{"compound": "TiFeB2", "space_group": "Pmn2_1", "system": "(100) surface, 9.1 Å film", "method": "AM05", "remark": "not the ground state", "average DOS within approximately ±0.2 eV of the Fermi level [states/eV per atom]": 0.607, "spin polarization near the Fermi level [%]": -8.33, "largest on-site spin moment [Bohr magnetons]": 1.110}
{"compound": "In2Al2P3As", "space_group": "R3m", "system": "neutral In-site vacancy (next to 4 P), 32-atom cell", "method": "r2SCAN", "average outward displacement of the defect's nearest neighbors [angstrom]": -0.111, "max. displacement of host atoms [angstrom]": 0.193}
{"compound": "KInTe2", "space_group": "I4/mcm", "method": "PBEsol+D3(BJ)", "CBM effective mass [m₀]": 0.28}
{"compound": "Ag", "space_group": "Fm-3m", "system": "(110) surface, 7.2 Å film", "method": "PBEsol", "surface formation energy [J m⁻²]": 1.19, "measured": "Ag (Fm-3m): mean surface energy = 1.14 J/m²"}
{"compound": "In3P2As", "space_group": "Pmm2", "system": "neutral As interstitial, 24-atom cell", "method": "SCAN", "calculated E_LUMO − E_HOMO [eV]": 0.022}
{"compound": "LaLuO3", "system": "thin (11-20)-oriented layer, about 8 Å thick (on the ordered crystal's own axes)", "method": "HSE06@PBE", "IP [eV]": 5.47}
{"compound": "LiBiCl2Br2", "space_group": "Cmmm", "system": "2D form, 3 layers", "method": "PBE+D3(BJ)", "calculated direct band gap [eV]": 2.911}
{"compound": "Be4CuCd", "space_group": "F-43m", "system": "neutral Cu-site vacancy, 24-atom cell, from the pure elements", "method": "PBE+D3(BJ)", "formation energy E_f [eV]": 1.24}